Simulation summary

Compound & Symmetry & Method & Remark & Atomic volume [Å^3/atom] \\
\hline
Cu$_{2}$NiGeO$_{5}$ & C2/m & DFT (PBEsol) & doubtful & 12 \\
Ba$_{2}$Sr$_{8}$Mg & C2/m & DFT (PBEsol) & - & 49 \\
HfCuZn4 & Cmmm & DFT (r2SCAN) & - & 15 \\
SrCuCrAs$_{2}$ & I-4m2 & MACE-MPA-0 (machine-learned potential) & - & 21 \\